Compound & Space group & System & Method & Remark & Result \\
\hline
otherwise H-terminated Si(001)-(2×1) & - & reaction GeH3C4H9(g) → GeH2C4H9* + H* (dissociative adsorption) at neighbouring atoms of two dimers in one row (bare Si and bare Si), 2.36 nm² cell & HSE06-D3(BJ)//r2SCAN+rVV10 & not checked against measurements & adsorption energy before reaction (negative if bound) -0.72 eV; reaction energy ΔE, separated reactants → product -2.96 eV \\
GaAl7N8 & Cm & K on Ga's site, an ordered alloy, in the growth that favours it most, with chemical potentials relative to the elements of -0.18 eV for K and -0.27 eV for Ga & r2SCAN with HSE06 band edges & not converged with the cell's size; not checked against measurements & defect formation energy of the -2 charge state for EF at the valence band edge 11.77 eV; midgap formation energy 6.54 eV \\
diamond(111) bearing one H atom on each of its top C atoms & - & etch step (*C)3CH + H(g) → (*C)2CH2 + *C• (H• breaking the C-C back bond), 0.88 nm² cell & rev-vdW-DF2//r2SCAN+rVV10 & not checked against measurements & reactant adsorption energy (negative if bound) -0.14 eV; ΔE (separated reactants → product) 1.52 eV \\
GaAs(110) with full OH coverage of the surface Ga sites and full H coverage of the surface As sites (one per site) & - & reaction O-H* + InMe3 → O-InMe2* + CH4 (first ligand exchange), 1.35 nm² cell & RPBE//r2SCAN+rVV10 & not checked against measurements & adsorption energy before reaction (negative if bound) 0.00 eV; overall reaction energy, from separated reactants to separated products -0.96 eV; energy change from separated reactants to products still adsorbed on the surface -0.89 eV; desorption energy of the gaseous product -0.07 eV \\
zinc-blende InP & - & P on the In site next to P on the In site, charge 0, C1 symmetry, local vibrational mode: the 2nd highest of 15 found about its light atoms & DFT (r2SCAN) & further local modes may be missing & mode kinetic-energy fraction on the defect's P with the smaller nearest P-P separation 0.43; squared amplitude of the mode's normalized mass-weighted eigenvector on one P atom 2.19 Å from the defect's P 0.32; squared amplitude of the mode's normalized mass-weighted eigenvector on one P atom 2.22 Å from the defect's P 0.15; squared amplitude of the mode's normalized mass-weighted eigenvector on one P atom 2.29 Å from the defect's P 0.06; off-axis angle of the LVM displacement relative to a ⟨111⟩ direction, for the defect's P lying closer to its nearest P neighbor 9 degrees \\
InGaZnO₄ in a low-density amorphous state at 4.75 g/cm³ & - & O atom (neighbours Zn at 2.03 Å (which has 4 O), In at 2.06 Å (3 O), In at 2.08 Å (5 O); 5.52 Å from the defect) at an O vacancy holding one H (charge 0; as H on metal; the missing O was bonded to 1 In, 1 Ga and 1 Zn; nearest metals In at 2.1 Å, Zn at 2.1 Å, Ga at 3.0 Å, Ga at 3.5 Å and Zn at 3.7 Å) & HSE06 on r2SCAN geometries & a learned potential made the glass; this form is never the stable one in HSE06 & integrated s spin density within the atom's PAW sphere 0.008 electrons; spin-up minus spin-down p occupancy of the atom's PAW sphere 0.109 electrons \\
Ru at the coincidence interface of Rh(111) with Si-terminated 3C-SiC(111) & - & one solute atom per 0.75 nm², matched at 4:3 surface cells, rotated by 30°, SiC strained by 0.7% and 0.7% & DFT (r2SCAN) & not checked against measurements; an idealized interface, with no sites tried inside the SiC & minimum segregation energy over all sites, relative to a substitutional site in bulk Rh (negative if bound) 0.00 eV \\
reaction Ni(CH3C(O)CHC(CH2)O)(acac)* → Ni(acac)* + CH3C(O)CHC(CH2)O* on Ni/Si-terminated NiSi(010) (axes b < a < c) & - & acac: acetylacetonate & r2SCAN+rVV10//rev-vdW-DF2 & this method puts whole depositions too far uphill & ΔEr (each adsorbed species calculated separately) -1.21 eV \\
W & Pm-3n & interstitial He, most stable site, He taken from He gas & PBEsol on rescaled r2SCAN geometries & not checked against measurements & heat of solution without zero-point correction 5.41 eV; E_sol incl. r2SCAN ZPE 5.50 eV \\
a shorted capacitor of polar (Pca21) Hf0.5Zr0.5O2 (111) between Pt(111) electrodes & - & 6 cation planes thick, ordered alloy, fcc Pt strained to fit the film, abrupt single-domain model, polarization counted from cubic fluorite, with 1 O added for each outermost cation at its top interface, polarized away from the top interface & RPBE on r2SCAN+rVV10 geometries & the same calculation in HSE06 missed its lab check; an electrode reconstructed & electron barrier Φe at the interface with negative bound polarization charge 2.75 eV; electron Schottky barrier height with polarization pointing toward the interface 2.17 eV; p-type Schottky barrier with polarisation pointing away from the interface 1.36 eV; Schottky barrier for holes ΦBp (P toward the contact) 1.95 eV \\
the reaction HF* + O* → OH* + F* on Ir(100) & - & - & harmonic transition-state theory on optB88-vdW//rev-vdW-DF2 & the same calculation in rev-vdW-DF2 missed its lab check on barriers; a lower minimum than the products' lies just after the saddle; no saddle was found on the path & log₁₀(k_−1/s⁻¹), reverse step, per site with θ = 1 for each reacting adsorbate, T = 300 °C 10.9 \\
short-circuited TaN(111)/Hf₀.₅Zr₀.₅O₂(001)/TaN(111) capacitor with a polar Pca2_1 film and Ta-terminated electrodes & - & 8 cation planes thick, ordered alloy, rock-salt TaN strained to fit the film, abrupt single-domain model, polarization counted from cubic fluorite, with 1/2 N added for each outermost cation at its top interface, at the top electrode & TASK on r2SCAN+rVV10 geometries & the same calculation in r2SCAN+rVV10 missed its lab check; an electrode reconstructed; includes any change in the interface's bonding & change in the interfacial barrier EC − EF on ferroelectric switching (P away from minus toward the electrode) 0.01 eV \\